Calculated properties

When the reaction cyclo[C(O)CHCHCHCHCHCHCH]* → cyclo[C(O)CCHCHCHCHCHCH]* + H* on Cu(111) is calculated with optB88-vdW//rev-vdW-DF2 (remark: not checked against measurements), the energy of reaction with all species adsorbed separately is 0.81 eV.
When splitting of chemisorbed HCO into adsorbed CO and a hydrogen adatom on Si-terminated Mo₃Si(110) is calculated with r²SCAN+rVV10//rev-vdW-DF2 (remark: not checked against measurements), the energy of reaction with all species adsorbed separately is -0.59 eV.
When the reaction [C2H3O2]* + WCl5 → Cl* + [C2H3O2]WCl4 at a full inhibitor layer of acetic acid (bound by AcOH + OH* → C2H3O2* + H2O; 3.4 per nm²) on OH-terminated amorphous SiO₂ (4.1 OH nm⁻²) (simulation cell cross-section 1.45 nm²) is calculated with r²SCAN+rVV10 (remark: not checked against measurements; one patch of a glass that a learned potential made; the slab has a lower form), the reaction energy from the separated reactants to the adsorbed products is -1.05 eV and the reaction energy including product desorption, relative to the separated reactants is -0.23 eV.
We ran r²SCAN+rVV10//rev-vdW-DF2 on the reaction SiF2CH3* → SiFCH3* + F* on Ir(111) (remark: not checked against measurements) and found that its energy of reaction with all species adsorbed separately is 1.05 eV.